Simulation summary

GaCuLaCa, (110)-oriented slab, around 10 angstroms thick, outermost calcium swapped out for barium by HSE => E_vac − E_F 2.28 eV
Cu5Mg, (110)-oriented slab, ~10 Å thick ({311} of the parent cubic lattice), outermost Cu replaced by Au by HSE => E_vac − E_F 4.73 eV
W8Nb, (100)-oriented slab, ca. 10 Å thick by GGA-PBEsol => E_vac − E_F 4.43 eV
La6C2N(0 1 0) surface (C2/m), 3.6 Å thick by MVS => E_vac − E_F 2.40 eV
Nb2CSe2, N_C center in a sheet, substitution level 1/9 by SG4 => E_vac − E_F 4.89 eV
Au6In2Sn (C2/m), (100) surface, 6.5 Å film by HISS => E_vac − E_F 4.26 eV
TiNi martensite(1 0 0) surface, 5.6 Å thick by GGA-PBEsol => E_vac − E_F 3.18 eV
CoMoGe, (001)-oriented slab, film thickness ~14 Å, plane indexed on the ordered lattice by r²SCAN => E_vac − E_F 4.43 eV
NiCoMo2Si2(11-20) surface (R3m), 3.9 Å thick by HSE12s => E_vac − E_F 4.61 eV
CaMgAg5 (I-4m2), (100) surface, 10.6 Å film by MGGAC => E_vac − E_F 3.99 eV
Mg2Ru2Sn, (100) film, about 10 Å thick (on the ordered crystal's own axes), with Zn for the outermost Mg by GGA-PBEsol => E_vac − E_F 4.30 eV
YMg4Ca5(1 1 0) surface (P4/mmm), 8.2 Å thick by HSEsol => E_vac − E_F 3.06 eV
Y5GeTe4(0 0 1) surface (I4/m), 9.0 Å thick by HSE => E_vac − E_F 2.88 eV
Ba3Ge4 (Immm), (100) surface, 6.4 Å film by HSE => E_vac − E_F 2.81 eV
CuNi3Ca2Si2(11-20) surface (P3m1), 6.0 Å thick by HSE12s => E_vac − E_F 3.61 eV
AlAg3(11-20) surface (R-3m), 5.8 Å thick by GGA-PBEsol => E_vac − E_F 4.17 eV
Hf4ZnGa (P4/mcc), (101) surface, 8.1 Å film by rev-vdW-DF2 => E_vac − E_F 3.95 eV
ZnSrSb2(1 0 0) surface (I4/mmm), 10.9 Å thick by HISS => E_vac − E_F 4.12 eV
MnSc6As2(10-10) surface (P-62m), 12.5 Å thick by HISS => E_vac − E_F 2.76 eV
BiSr2F2(1 0 1) surface (I4/mmm), 15.5 Å thick by SOGGA (remark: doubtful) => E_vac − E_F 2.08 eV
InCu3Ag(0 0 1) surface (P-1), 6.1 Å thick by GGA-PBEsol => E_vac − E_F 4.17 eV
RuHf2(1 0 1) surface (P4/mmm), 12.3 Å thick by r²SCAN+SOC => E_vac − E_F 3.83 eV
SnMoSe4, Cl substituting for Se (next to 2 Mo and 1 Sn) in a sheet, 1 in 24 by SCAN+rVV10 (remark: doubtful) => E_vac − E_F 5.57 eV
Mn4WNb5(1 1 0) surface (P4/mmm), 8.7 Å thick by r²SCAN (remark: doubtful) => E_vac − E_F 4.48 eV
BiIn3Ag2(1 1 0) surface (Fmm2), 7.4 Å thick by GGA-PBEsol => E_vac − E_F 3.96 eV
ZnAu2MgBa, (100)-oriented slab, around 9 angstroms thick, outermost gold swapped out for silver by HSE => E_vac − E_F 3.28 eV
ZnNiIrBa(11-20) surface (R3m), 6.4 Å thick by GGA-PBEsol (remark: doubtful: the cells may differ in a second way, such as a distortion that only some of them made, so their differences needn't come from the stated change) => E_vac − E_F 3.41 eV
Pt2CuZn (I4/mmm), (100) surface, 4.0 Å film by r²SCAN => E_vac − E_F 5.20 eV
Ti2InN (P63/mmc), (10-10) surface, 13.2 Å film by r²SCAN => E_vac − E_F 3.64 eV
PtGe2(1 1 0) surface (Pnnm), 8.5 Å thick by r²SCAN+SOC => E_vac − E_F 4.37 eV
ZrHfB4(11-20) surface (P6/mmm), 6.3 Å thick by r²SCAN+SOC => E_vac − E_F 4.14 eV
InPd8, (110)-oriented slab, ~12 Å thick ({100} of the parent cubic lattice), outermost Pd replaced by Ni by GGA-PBEsol => E_vac − E_F 4.76 eV